First-principles data

We ran LDA on InGaAl2N3Sb in Pm (at the lattice parameters of InGaAl2N3As) and found that its density of states within about 0.2 eV of the Fermi level is 0.199 states/eV per atom.